Computed values

| Crystal | Symmetry | Functional | Result |
|---|---|---|---|
| K3As2Br6Cl3 | P-3m1 | r2SCAN+rVV10 | energy above the ground-state hull 6 meV/atom; E_coh 2.81 eV per atom; density ρ 3.38 g/cm^3 |
| Ti-Ni-In compound Ti6NiIn2 | P-62m, #189 | r2SCAN | largest local spin moment inside an integration sphere 1.15 μB |